First-principles data

Task: estimate the MS1 result for a (110)-oriented PdFr₂H₆ surface (space group #225) (12.8 Å thin film).
Answer: EA 1.3 eV

Q: What does r²SCAN give for a neutral F vacancy defect in a sheet of YFBr₂ (36-atom supercell)?
A: The EA is 3.5 eV.

Q: What does r²SCAN give for a (110)-oriented HfPbO₃ surface (space group #12) (11.2 Å thin film)?
A: The EA is 2.3 eV.

Q: What does r²SCAN give for a (001)-oriented SnGeO₄ surface (space group #12) (22.3 Å thin film)?
A: The EA is 5.7 eV.

Q: What does GGA-PBEsol give for a (100)-oriented SnHgCs₂Te₄ surface (space group #121) (13.5 Å thin film)?
A: The EA is 4.1 eV.

Task: estimate the GGA-PBEsol result for a (112̄0)-oriented Bi₂UO₆ surface (space group #164) (7.7 Å thin film).
Answer: EA 3.8 eV

Q: What does DFT-LDA give for the (100) surface of MgSn2Sb2 (space group Cmc21) (4.7 Å film)?
A: The EA is 4.1 eV.

Q: What does r2SCAN+rVV10 give for a sheet of PbAt₂ (space group #166) (2 ML)?
A: The EA is 3.8 eV.

Task: estimate the HISS result for a sheet of CuC₄N₂H₄Cl₂ (space group #12) (2 ML).
Answer: EA 3.8 eV

Task: estimate the HSE result for a sheet of MnMg₂Cl₆ (space group #12) (1 layer thick).
Answer: EA 2.9 eV

Q: What does DFT-LDA give for a (100)-oriented AlCd₂AgSe₄ surface (space group #121) (12.0 Å thin film)?
A: The EA is 5.2 eV.

Task: estimate the DFT-LDA result for a (100)-oriented TlSe-type GaInTe₂ surface (space group #140) (12.4 Å thin film).
Answer: EA 5.0 eV